PBEsol gives Ti₃IrRh₂ (P4/mmm) a bulk modulus of 223 GPa. PET-MAD-S 1.6 (machine-learned potential) predicts that LiCd₂GaTe₄ (I4̄2m) has a bulk modulus of 33 GPa. PET-OMAD-S (machine-learned potential) gives BaMgBiH (P3m1) a bulk modulus of 29 GPa. PET-OMat-S (machine-learned potential) predicts that Hf2ZrCrN4 (Pmmm) has a bulk modulus of 253 GPa. PBEsol gives Mo₆SbAs (Pm3̄) a bulk modulus of 242 GPa. PBEsol gives La₃Co₂Si₂N₃ (I4/mmm) a bulk modulus of 155 GPa. SevenNet-l3i5 (machine-learned potential) gives Ag2SbF8 (C2/m) a bulk modulus of 24 GPa. PET-OMAD-S+D3(BJ) (machine-learned potential) gives BiSb3SeTe5 (Cm) a bulk modulus of 46 GPa. SevenNet-0 (machine-learned potential) predicts that Ti₅MnPt₆ (Immm) has a bulk modulus of 212 GPa. PET-OMat-S (machine-learned potential) gives PtZn₇Ag (Fmm2) a bulk modulus of 91 GPa. MACE-MPA-0 (machine-learned potential) predicts that Sc₃Ru₂Pt (P4/mmm) has a bulk modulus of 148 GPa. PET-MAD-S 1.6 (machine-learned potential) gives Rb₃Li₃ZnCd₂S₆ (F222) a bulk modulus of 28 GPa. PBEsol gives YPd₂Au₈ (C2/m) a bulk modulus of 158 GPa. PET-OMat-S (machine-learned potential) predicts that Lu5Sc3C6 (P1) has a bulk modulus of 92 GPa. PBEsol gives NbPt6Ni2 (C2/m) a bulk modulus of 268 GPa. r2SCAN predicts that Rb2KTa2NbO9 (P3m1) has a bulk modulus of 129 GPa.